Computed values

low quartz (SiO₂), magnesium substitutional on silicon next to a copper interstitial, charge +2, spin 3/2, about C1 symmetry, nucleus: Si with 4 O at 1.59 to 1.68 Å, 1.68 Å from the atom with the most spin by r2SCAN on HSE06 geometries (remark: the isotropic part lacks core polarization) → isotropic ²⁹Si hyperfine coupling a 11.4 MHz, axial ²⁹Si hyperfine coupling b (A∥ = a + 2b) 0.24 MHz
monoclinic HfO₂, tin substitutional on hafnium next to an oxygen self-interstitial, charge -1, spin 1/2, about C1 symmetry, nucleus: O with 3 Hf at 2.04 to 2.14 Å, 2.5 Å from the atom with the most spin by r2SCAN on HSE06 geometries (remark: this charge is never the stable one) → quadrupole coupling eQVzz/h of ¹⁷O 0.83 MHz, net spin on the atom (in its Voronoi cell) 0.041 electrons